Simulation summary

With r²SCAN+rVV10, we obtain for Ta(NtBu)(NEt2)3 adsorbed on a free monolayer of h-BN (undissociated, 0.74 molecules/nm²) a deformation energy of the substrate of 0.01 eV, a distortion energy of the adsorbate, E_dist,ads of 0.04 eV, an interaction energy between the deformed adsorbate and the deformed surface of -0.95 eV and a nonlocal dispersion contribution to the adsorption energy of -0.74 eV.
Calculations on the reaction Rh(EtCp)(chd)* → Rh(cyclo[C(CHCH3)CHCHCHCH])(chd)* + H* on Rh(111) precovered with 1.3 (EtCp) per nm² (1.57 nm² cell, chd: 1,3-cyclohexadiene) with rev-vdW-DF2 (remark: this method missed its lab check on clean surfaces' barriers; any barrier to entering the layer is left out) yield a saddle-point energy with respect to the gaseous reactant of -0.77 eV.
With DFT (r2SCAN), we obtain for a hydrogen interstitial in theta-Al₂O₃ (charge +1, Cs symmetry, local vibrational mode: the highest of 2, mainly a stretch of O-H) a deuterium isotopic shift Δν in the harmonic approximation (D substituted for the defect H) of -981.5 cm^-1, a ratio of harmonic wavenumbers before and after replacing the H atom in the defect with deuterium of 1.376 and a harmonic isotopic shift on replacing ¹⁶O with ¹⁸O at a site 0.97 Å from the defect's H of -10.9 cm^-1.
Calculations on a Zn atom (bonded to 4 O at 1.94 to 2.03 Å) in amorphous oxide with a metal composition of In:Ga:Zn = 1:4:1 (defect-free, melt-quenched sample 6) with HSE06 on r²SCAN geometries (remark: such values missed their lab check; a learned potential made the glass) yield a zinc-67 quadrupolar coupling C_Q of -19.1 MHz.
With DFT (r2SCAN), we obtain for a Ga atom (bonded to 4 O; 2.86 Å from the defect) at an O vacancy (charge +2; the missing O was bonded to 3 In and 1 Ga; nearest metals Ga at 2.3 Å, In at 2.3 Å, In at 2.4 Å, In at 2.7 Å and Ga at 2.9 Å) in amorphous In-Ga oxide (In:Ga = 1:2) (remark: such values missed their lab check; a learned potential made the glass) a nuclear quadrupole coupling constant C_Q of ⁷¹Ga of 21.3 MHz and an EFG asymmetry parameter η of 0.63.
With r²SCAN ΔSCF, we obtain for a Ga atom (with a share of the trapped electrons; neighbours O at 1.84, 1.90 and 1.91 Å; nearest metal Ga at 2.47 Å; 1.73 Å from the defect) at an O vacancy (charge 0; the missing O was bonded to 3 Ga; nearest metals Ga at 1.4 Å, Ga at 1.7 Å, Ga at 2.1 Å, Ga at 3.1 Å and Ga at 3.6 Å) in a-In-Ga-O (cation ratio In:Ga = 1:5) (remark: not checked against measurements; a learned potential made the glass) a Ga 2p core-level binding energy shift relative to the Ga average in the defect-free film of -0.45 eV.
With HSE06 on r²SCAN geometries, we obtain for a Zn atom (bonded to 4 O at 1.87 to 2.08 Å) in a-Ga-Zn-O (cation ratio Ga:Zn = 1:5) (defect-free, melt-quenched sample 4) (remark: such values missed their lab check; a learned potential made the glass) a zinc-67 quadrupolar coupling C_Q of -29.1 MHz.
Calculations on a surface Si atom (bonded to 4 Si, and to S of the adsorbate; level with the adsorbate-free surface's top heavy atom) beside intact adsorbed EtSH on (2×2) adatom and rest-atom reconstruction of bare Si(111) (surface coverage 0.65 nm⁻²) with r²SCAN ΔSCF on r²SCAN+rVV10 geometries (remark: its lab check passed, but had no case like this; the real surface's full reconstruction is left out; at best metastable, as a reacted form is lower) yield a Si 2p3/2 binding energy (referenced to the vacuum level of the adsorbate-free surface, calibrated to one measured line) of 104.96 eV, a Si 2p3/2 CLS relative to the substrate component of 0.88 eV, a ΔBE_initial(Si 2p3/2) vs. substrate peak of 1.03 eV and a ΔBE_final(Si 2p3/2) vs. substrate peak of -0.15 eV.
Calculations on the TiSi₂(131) surface step SiCl₂OCH(CH₃)₂(ad) → SiClOCH(CH₃)₂(ad) + Cl(ad) (Strukturbericht C54, Si/Ti-terminated, cell edges a < b < c) with rev-vdW-DF2 yield a silicon-chlorine distance in the activated complex (bond being broken) of 2.66 Å, a ν‡ (magnitude of the imaginary frequency, fixed slab) of 84 cm^-1, a net adsorbate charge at the transition state from Bader analysis of -0.81 e and a zero-point energy correction to the forward activation energy of -0.01 eV.
With r²SCAN ΔSCF, we obtain for gallium on the aluminum site adjacent to boron on the aluminum site in 2H-AlN (charge 0, atom: B with 4 N at 1.66 to 1.69 Å, part of the defect) (remark: such values missed their lab check, which had only other elements) a B 1s BE shift referenced to the boron-on-aluminum defect with charge 0 of -0.02 eV, an initial-state contribution to the B 1s core-level shift relative to substitutional B on the Al site in charge state 0 of -0.02 eV and a final-state relaxation contribution to the B 1s BE shift (reference: B on the Al sublattice at charge 0) of 0.00 eV.
Calculations on the aqueous cleavage of the Zr-O bond of Zr(OSiH3)2(OH)-OSiH3 (a cluster model of a silicate of Zr) by F⁻ (3 further explicit waters, etchant at 1 mol/L, a path on which the metal first binds the new group) with ωB97M-V/SMD//B3LYP-D4 (remark: this method missed its lab check; the metal has fewer neighbors than in many solids, so may react far more easily than its film; the metal may hold too few waters; ωB97M-V's barriers on metals are below measured ones; forms with a further bridge, which can be much lower, were left out) yield a Gibbs energy of activation at 25 °C taken as the largest increase from the reactants or any preceding minimum of 53.4 kJ mol⁻¹ and a decadic logarithm of the Eyring–Polanyi rate per bond in s⁻¹ at 25 °C with etchant at 1 mol dm⁻³ of 3.4.
With hybrid DFT (HSE06), we obtain for interstitial C near the interface of Al2O3 on 4H-SiC(0001) (1.7 Å into the amorphous Al2O3 from interface 2, the C face, (000-1), of 4H-SiC against Al2O3, bonded to 1 Al + 2 O at charge 0, bonded to 2 Al + 1 O at charge -4) (remark: one site in one model; the glass itself may hold the carrier; includes a wider rearrangement of the stack; involves a charge that breaks a bond of the interface's own; the defect moves or rebonds away from this site; not converged with the cell's size; this method missed its lab check; includes rebonding) a ΔQ (-2/-4) of 18.0 amu^½ Å.